Computed values

(10-10) surface of GaN with one NH2 group bonded to each outermost gallium and one hydrogen atom to each outermost nitrogen, band of the N-H stretch of weakly hydrogen-bonded NH bonded to three Ga (one mode per cell) at the reacting site before the step N-H* + SiMe3(NMe2) → N-SiMe3* + HNMe2, 1.0 nm² cell / rev-vdW-DF2 / harmonic wavenumber 3214 cm-1
beta-Ga2O3 (space group No. 12), (Ti_Ga + C_O) complex, charge 0, spin 1/2, on the Ga site with 6 O at a mean 2.00 Å and the O site with 3 Ga at a mean 1.87 Å, about Cs symmetry, nucleus: O with 3 Ga at 1.84 to 1.96 Å, 3.02 Å from the atom with the most spin / r2SCAN on HSE06 geometries (remark: this charge is never the stable one; in a test radical the isotropic part was over 25% off the all-electron value) / isotropic ¹⁷O hyperfine coupling a -9.66 MHz / axial ¹⁷O hyperfine coupling b (A∥ = a + 2b) -4.41 MHz
Ir atom dissolved interstitially in amorphous Zn2SiO4, charge -1, Fermi level at mid-gap, mean over cells' lowest sites / r²SCAN (remark: not checked against measurements; a learned potential made the glass) / solution energy (against bulk Ir) 4.10 eV / solution energy (against a free Ir atom) -3.01 eV
B-doped ZnO (P63mc, 1.39% of Zn sites substituted, 5.9×10²⁰ cm⁻³), periodic array of neutral dopants, at the undoped r2SCAN lattice, no spin-orbit coupling / LAK on r2SCAN geometries (remark: the same calculation in HSE06 missed its lab check) / Fermi level above the valence band edge 2.273 eV / rise of the absorption edge 0.899 eV / optical effective mass of the electrons 0.401 m_e / unscreened plasma energy 1.42 eV
HfO2 (space group No. 29), (Ta_Hf + Al_Hf) complex, charge -1, spin 1/2, about C1 symmetry / PBEsol on HSE06 geometries (remark: the electron may be partly the host's own) / net spin on all the Al atoms 0.00 electrons / net spin on all the Hf atoms 0.13 electrons / net spin on all the O atoms 0.26 electrons / net spin on all the Ta atoms 0.60 electrons
C on Si's site with added H near the interface of SiO2 on the polar faces of 4H-SiC, 3.8 Å into the 4H-SiC from interface 2, the C face, (000-1), of 4H-SiC against SiO2 / HISS (remark: one site in one model; not checked against measurements) / binding energy (positive if bound) relative to a free H atom (Fermi level at the CBM of 4H-SiC) 2.58 eV
organosilicate glass (SiCOH) with 25% of its bridges as Si-CH2-Si (Si32C16O48H32 model), reaction Si-C + CH3OH → Si-OCH3 + H-C of one molecule with one Si-C bond, at one 1.85 Å bond picked as typical, with the attacked Si bonded to 2 O and 2 C, and the leaving C to 2 H and 2 Si at angles of 109°, 109° and 110° to the bond / r2SCAN on r2SCAN+rVV10 geometries (remark: the same calculation in r2SCAN+rVV10 missed its lab check on reaction energies; the glass is a bond-switching model) / reaction energy (from the free gas and the empty glass, negative if favourable) 0.45 eV
Ti2CN (space group No. 141), Ge_i center, an ordered alloy / PBEsol on r2SCAN geometries (remark: not checked against measurements; it pushes an atom of N off its site) / solution energy (against bulk Ge) 8.48 eV
4H-SiC (space group P63mc), C on Si's site next to F on C's site, on the hexagonal site of Si and the quasi-cubic site of C, net spin 1 μB at charge 0 and 0 μB at charge -1 / HSE06 / transition level above valence band (0/-1) 2.89 eV / transition level below conduction band (0/-1) 0.25 eV
atomic N adsorbed on bare ZrN(100), coverage 0.73 per nm² / rev-vdW-DF2 (remark: the same calculation in r2SCAN+rVV10 missed its lab check) / adsorption energy (negative if bound) -4.58 eV / adsorption energy (against half a free N2 molecule) 0.58 eV
amorphous ternary oxide containing indium and zinc in a mole ratio of 1 to 2, O atom (neighbours Zn at 2.04 Å (which has 4 O), In at 2.06 Å (4 O), In at 2.13 Å (4 O); 1.87 Å from the defect) at an O vacancy (charge +2; the missing O was bonded to 4 In; nearest metals In at 2.1 Å, In at 2.2 Å, In at 2.4 Å, In at 2.8 Å and Zn at 3.0 Å) / r2SCAN with half a core hole (remark: such values missed their lab check; a learned potential made the glass; includes a lasting rearrangement of the glass) / shift of the onset of the O K-edge absorption (relative to the same atom without the defect) -0.63 eV / shift of the centroid of the O K-edge absorption (relative to the same atom without the defect) -0.09 eV
Si(110), with one H on each top Si atom, then modified (added HF: 0.8 per nm²), recoil ejection of SiHF from the surface, kick along the outward normal to the group SiHF as a whole, which has 2 Si-Si bonds to the surface and whose Si lies 1.45 Å below the highest atom, 1.25 nm² cell at 0 K, one trajectory after a recoil of 6.557 eV / r2SCAN molecular dynamics / greatest force pulling the SiHF back 3.58 eV/Å / rise of the SiHF at the greatest force 1.22 Å / angle of its flight from the normal (as the SiHF comes clear) 14 degrees / kinetic energy of its lateral motion (as the SiHF comes clear) 0.02 eV / kinetic energy of its rotation and vibration (as the SiHF comes clear) 0.00 eV / kinetic energy of the slab (as the SiHF comes clear) 0.68 eV